Computed values

BaLaSi2 (space group Cmcm); r2SCAN; Ba 5d partial density of states at the Fermi level per eV per Ba atom 0.26; La 5d partial density of states at the Fermi level per eV per La atom 0.30; La 4f partial density of states at the Fermi level per eV per La atom 0.038; Si 3p partial density of states at the Fermi level per eV per Si atom 0.082